DFT results

Within r2SCAN+rVV10 with HSE06 band edges, 1L-PtTeS/1L-WSeTe (remark: unreliable, as it has next to no gap; this method failed a lab check: barrier for holes) is found to have a hole barrier from the bottom layer into the top layer of 1.316 eV.
1L-PtTeS/1L-Mo0.75W0.25S2 was studied in r2SCAN+rVV10 with HSE06 band edges (remark: this method failed a lab check: barrier for holes), where its hole barrier from the bottom layer into the top layer equals 0.282 eV.
1L-platinum dioxide/1L-hafnium trisulfide was studied in r2SCAN+rVV10 with HSE06 band edges (remark: this method failed a lab check: barrier for holes), where its hole barrier from the bottom layer into the top layer equals 1.578 eV.
Within r2SCAN+rVV10 with HSE06 band edges, 1L-Mo0.75W0.25S2/1L-PtSeTe (remark: this method failed a lab check: barrier for holes) is found to have a hole barrier from the bottom layer into the top layer of 1.248 eV.
Within r2SCAN+rVV10 with HSE06 band edges, 1L-WTeS/1L-tungsten diselenide (remark: this method failed a lab check: barrier for holes) is found to have a hole barrier from the bottom layer into the top layer of 0.768 eV.
PbI2 on ZrNBr was studied in r2SCAN+rVV10 with HSE06 band edges (remark: this method failed a lab check: barrier for holes), where its hole barrier from the bottom layer into the top layer equals -0.215 eV.
Within r2SCAN+rVV10 with HSE06 band edges, MoTeS on WTeSe (remark: this method failed a lab check: barrier for holes) is found to have a hole barrier from the bottom layer into the top layer of 0.769 eV.
Within r2SCAN+rVV10 with HSE06 band edges, 1L-PtSTe/1L-Mo0.5W0.5S2 (remark: this method failed a lab check: barrier for holes) is found to have a hole barrier from the bottom layer into the top layer of -1.010 eV.
Mo0.25W0.75Se2 on WS2 was studied in r2SCAN+rVV10 with HSE06 band edges (remark: this method failed a lab check: barrier for holes), where its hole barrier from the bottom layer into the top layer equals -0.494 eV.
Within r2SCAN+rVV10 with HSE06 band edges, 1L-SiH/1L-tin diselenide (remark: unreliable, as it has next to no gap; this method failed a lab check: barrier for holes) is found to have a hole barrier from the bottom layer into the top layer of -0.887 eV.
Within r2SCAN+rVV10 with HSE06 band edges, 1L-tin monosulfide/1L-In2Se3-oct (remark: unreliable, as it has next to no gap; this method failed a lab check: barrier for holes) is found to have a hole barrier from the bottom layer into the top layer of -1.072 eV.
WSTe on MoSSe was studied in r2SCAN+rVV10 with HSE06 band edges (remark: this method failed a lab check: barrier for holes), where its hole barrier from the bottom layer into the top layer equals -0.893 eV.
HfNCl on TeO2 was studied in r2SCAN+rVV10 with HSE06 band edges (remark: this method failed a lab check: barrier for holes), where its hole barrier from the bottom layer into the top layer equals 0.865 eV.
1L-Mo0.75W0.25Se2/1L-MoSSe was studied in r2SCAN+rVV10 with HSE06 band edges (remark: this method failed a lab check: barrier for holes), where its hole barrier from the bottom layer into the top layer equals -0.072 eV.
Mo0.25W0.75Te2 on MoSTe was studied in r2SCAN+rVV10 with HSE06 band edges (remark: this method failed a lab check: barrier for holes), where its hole barrier from the bottom layer into the top layer equals 0.053 eV.
Within r2SCAN+rVV10 with HSE06 band edges, Mo0.25W0.75Te2 on HfSSe (remark: unreliable, as it has next to no gap; this method failed a lab check: barrier for holes) is found to have a hole barrier from the bottom layer into the top layer of -1.271 eV.